With TM, we obtain for neutral interstitial silicon in Ag1 La2 Si1 in No. 11 (32-atom cell) a density of states within about 0.4 eV of the Fermi level of 0.917 states/eV per atom.